gas-phase dissociation NbCl4(NHMe) → NbCl4 + NHMe by B2GP-PLYP-D3(BJ)//ωB97X-D3(BJ) (remark: not checked against measurements) -> bond dissociation energy D_0 2.81 eV
methyl-terminated OSG (SiCOH) with Me/Si ≈ 0.33 (Si30C10O55H30 cell), one Xe atom, site of lowest insertion energy in one supercell, nearest atom of the unperturbed glass 2.72 Å from its center, tightest contact Xe–H 3.14 Å by PBE0-D3(BJ) on r2SCAN+rVV10 geometries (remark: not checked against measurements; the glass is a bond-switching model) -> incorporation energy relative to the isolated gas species (negative if bound) -0.31 eV
gas-phase dissociation ZnHEt⁺ → ZnH⁺ + C2H5 by ωB97M-V//ωB97X-D3(BJ) (remark: not checked against measurements) -> energy of dissociation at 0 K 1.89 eV
carbon-doped oxide (SiCOH) with two CH3 for every three Si (amorphous Si27C18O45H54 model), reaction Si-CH3 + HCl → Si-Cl + CH4 of one molecule with one Si-CH3 bond, one bond selected for low ETS, r = 1.83 Å, θ(Si–C–X) = 111°/111°/111°, nearest neighbors of attacked Si: 3 O and 1 C, of leaving C: 3 H and 1 Si by PBE0-D3(BJ) on r2SCAN+rVV10 geometries (remark: not checked against measurements; the glass is a bond-switching model) -> energy of the pre-reaction complex relative to the gas-phase molecule and the bare glass -0.19 eV
4H-carborundum (space group P63mc), gold substituting for silicon, 4H structure, defect on Si_h with net charge -1 and 2 unpaired electrons, carrier scattering not included, 1e20 defects per cm³ by HSE06 (partly with r2SCAN force constants) + T-matrix and Boltzmann transport (remark: the same calculation in r2SCAN missed its lab check on dopants that give free carriers; the defect's scattering is probably a little low; leaves out scattering by the defect's spin or reorientation; from a small supercell, whose images affect the defect strongly; the force constants are rough) -> mean phonon-defect scattering rate at 2 THz (force-constant perturbation only) 2.4 ns⁻¹, mean phonon-defect scattering rate at 3 THz (force-constant perturbation only) 18 ns⁻¹, mean phonon-defect scattering rate at 4 THz (force-constant perturbation only) 110 ns⁻¹, mean phonon-defect scattering rate at 6 THz (force-constant perturbation only) 280 ns⁻¹, mean phonon-defect scattering rate at 8 THz (force-constant perturbation only) 170 ns⁻¹, mean phonon-defect scattering rate at 12 THz (force-constant perturbation only) 110 ns⁻¹
gaseous AsN, name: arsenic mononitride by ωB97X-D3(BJ) -> Hirshfeld charge of the arsenic atom 0.31 e, Hirshfeld charge of the nitrogen atom -0.31 e
near-interface Sn_Zn plus H in an a-Al2O3/a-InGaZn4O7 stack, a-InGaZn4O7 side of interface 1, d = 0.3 Å by r2SCAN meta-GGA (remark: one site in one model; shallow levels aren't counted; its depth differs with its charge) -> stable defect charge at EF − EV = 0, with EV that of a-InGaZn4O7 3 e, stable defect charge for the Fermi level at the bottom of the conduction band of amorphous InGaZn4O7 1 e
Zn22Hf (space group Fd-3m) by r2SCAN+rVV10//rev-vdW-DF2 (remark: not checked against measurements) -> ΔHf -0.06 eV/atom